DFT results

With PBE+D3(BJ), we obtain for the (11-20) facet of In5As3Sb2 in R3m, rhombohedral (6.6 Å thick film) an electron affinity (EA) of 4.46 eV.

With PBEsol+D3, we obtain for the (100) surface of Ga2PAs in P-4m2 (17.7 Å film) an electron affinity (EA) of 4.07 eV.

Calculations on the (010) facet of Ta2O5 in Pmmn, orthorhombic (6.6 Å thick film) with PBE yield an electron affinity (EA) of 3.59 eV. Experiment gives Ta2O5 (phase not stated) an electron affinity of 3.3 eV.

With PBE, we obtain for the (100) surface of InAg3 in I4/mmm (4.2 Å film) (remark: doubtful: the k-mesh, or the interpolation on it, may be too coarse) a density of states within about 0.2 eV of the Fermi energy of 0.307 states/eV per atom.

With r2SCAN+D3(BJ), we obtain for a sheet of MoReS4 in Pm (2 layers) an average nearest-neighbor distance of 2.382 angstrom, a thickness between the outermost atoms of 9.372 angstrom and an average spacing between adjacent layers of 6.145 angstrom.

With PBEsol, we obtain for Be4La2YScO10 in P1 (remark: doubtful) an electron band mass of 2.50 mₑ.

Calculations on a (110) slab of ScS (roughly 9 Å in thickness, outermost Sc sites occupied by In) with LDA yield a density of states within about 0.2 eV of the Fermi energy of 0.318 states/eV per atom.

With PBE, we obtain for A15 V3Ga in Pm-3n a volume of 13.8 A^3/atom.

With BLYP, we obtain for MgZn3Si4N8 in P1, triclinic an electron band mass of 0.32 mₑ.

Calculations on the (10-10) facet of NiAs-type IrSn (13.8 Å thick film) with r²SCAN yield a density of states within about 0.2 eV of the Fermi energy of 0.423 states/eV per atom.

Calculations on the (110) facet of TiSnSe4 in Imma, orthorhombic (10.4 Å thick film) with PBEsol yield an IP of 5.73 eV.

With r²SCAN, we obtain for the (001) facet of rutile TiO2 (8.8 Å thick film) a computed minimum direct energy gap of 2.946 eV. In experiments on bulk TiO2 (rutile, P42/mnm), the smallest direct gap is 3.2 eV.